DFT results

r2SCAN+rVV10 predicts that the (110) surface of NOF3 (Pnma) has a surface formation energy of 0.06 J m-2. r²SCAN predicts that a rhombohedral Zn₁₂Cu₃Mg₂Sr₂(112̄3) slab (No. 166) has a surface formation energy of 0.96 J m-2. r²SCAN predicts that a monoclinic VTa₃Sr₄O₁₂(1 1 1) slab (No. 12) has a surface formation energy of 1.11 J m-2. r2SCAN+rVV10 predicts that the (10-11) surface of Rb3NaCuSiAs3 (P-6) (remark: may be polar) has a surface formation energy of 0.43 J m-2. r²SCAN predicts that a cubic BiNb₇(2 1 0) slab (No. 200) has a surface formation energy of 2.17 J m-2. r²SCAN predicts that a CuAl2-type NiTa₂(3 1 2) slab (nonmagnetic calculation) has a surface formation energy of 2.93 J m-2. r2SCAN+rVV10 predicts that a cubic NF₃(3 0 1) slab (No. 203) (remark: perhaps lowered by a distortion) has a surface formation energy of 0.02 J m-2. r²SCAN gives an orthorhombic MnCaSb₃(1 1 0) slab (No. 57) a surface formation energy of 0.53 J m-2. r²SCAN gives a tetragonal Cs₆O(1 0 3) slab (No. 139) (remark: perhaps lowered by a distortion) a surface formation energy of 0.06 J m-2. r2SCAN+rVV10 gives a monoclinic Al₂Be₃GeSe₄(1 0 1̄) slab (No. 5) a surface formation energy of 0.75 J m-2. r²SCAN predicts that an orthorhombic Pt₄PdS₅(0 1 0) slab (No. 66) has a surface formation energy of 0.98 J m-2. r²SCAN gives a tetragonal AlGaTc₂Si₂(1 1 0) slab (No. 99) a surface formation energy of 2.07 J m-2. r²SCAN predicts that the (101) surface of Cs3VO4 (Pnma) has a surface formation energy of 0.30 J m-2. r²SCAN predicts that a tetragonal Be₂SiS₄(1 1 0) slab (No. 82) has a surface formation energy of 0.79 J m-2. r²SCAN predicts that an orthorhombic Hf₂LiN₃(1 0 5) slab (No. 71) has a surface formation energy of 1.55 J m-2. GGA-PBEsol predicts that a monoclinic Zr₄N₅(2 0 1) slab (No. 12) has a surface formation energy of 1.28 J m-2. r²SCAN predicts that a hexagonal Pt₂MgBaO₆(0001) slab (No. 193) has a surface formation energy of 0.79 J m-2. r²SCAN predicts that a cubic Sn₄Pt₃IrHf₄(1 1 1) slab (No. 215) has a surface formation energy of 1.73 J m-2. r²SCAN predicts that a L21 Zn₂AuAg(1 0 0) slab has a surface formation energy of 1.00 J m-2. r²SCAN predicts that a tetragonal Ag₂BaGeS₄(1 0 1) slab (No. 121) has a surface formation energy of 0.47 J m-2. r²SCAN gives a monoclinic Mg₆SeS₅(1 3 1) slab (No. 12) a surface formation energy of 0.46 J m-2. r²SCAN predicts that a tetragonal Tc₂MoHf₄ScO(0 0 1) slab (No. 123) has a surface formation energy of 1.35 J m-2. r²SCAN predicts that an orthorhombic TiGdO₃(0 1 0) slab (No. 62) has a surface formation energy of 1.55 J m-2. r2SCAN+rVV10 predicts that a hexagonal SnAl₃KP₄(112̄2) slab (No. 186) (remark: may be polar) has a surface formation energy of 1.07 J m-2.